Calculated properties

compound & symmetry & functional & remark & result \\
\hline
SnHf$_{2}$S$_{2}$Se$_{4}$ & C2 & r2SCAN+D3(BJ) & - & harmonic mean of the directional hole effective masses 0.619 m₀ \\
strontium yttrate & Fd$\bar{3}$m & DFT (LDA) & - & harmonic mean of the directional hole effective masses 1.496 m₀ \\
Na$_{2}$HgS$_{2}$ & I4/mmm & DFT (LDA) & doubtful & harmonic mean of the directional hole effective masses 0.835 m₀ \\
ordered GaP$_{0.2}$Sb$_{0.8}$ & Cm & DFT-r2SCAN & - & harmonic mean of the directional hole effective masses 0.077 m₀ \\
RbKHgTe & F$\bar{4}$3m & DFT-r2SCAN & - & harmonic mean of the directional hole effective masses 0.663 m₀ \\
Ba$_{4}$O$_{3}$F$_{2}$ & C2/m & HLE17 & doubtful & harmonic mean of the directional hole effective masses 4.400 m₀ \\
Ga$_{2}$Te$_{2}$S & Cc & DFT-PBEsol & - & harmonic mean of the directional hole effective masses 0.371 m₀; polycrystalline shear modulus in the Voigt-Reuss-Hill approximation 15.79 GPa; Hill Young's modulus E$_{H}$ 38.73 GPa; maximum zone-centre vibrational frequency of the computational cell 345.3 cm^-1; energy of mixing ΔE$_{mix}$ (reference states: Ga$_{2}$S$_{3}$ and Ga$_{2}$Te$_{3}$, both in space group I41md) -21.93 meV/atom; polycrystalline Poisson's ratio ν (Hill average) 0.226 \\
LaBi4AgS8 & R3m & MVS & - & harmonic mean of the directional hole effective masses 1.168 m₀ \\
SnZnSeTe & P6$_{3}$mc & MS1 & - & harmonic mean of the directional hole effective masses 0.250 m₀ \\
Cs2RbAuC4N4 & Cc & HISS+SOC & doubtful & harmonic mean of the directional hole effective masses 7.652 m₀ \\
SnGeTiO$_{6}$ & P312 & DFT-r2SCAN & - & harmonic mean of the directional hole effective masses 1.734 m₀ \\
LuAgOSe & P4/nmm & DFT-r2SCAN & - & harmonic mean of the directional hole effective masses 0.601 m₀ \\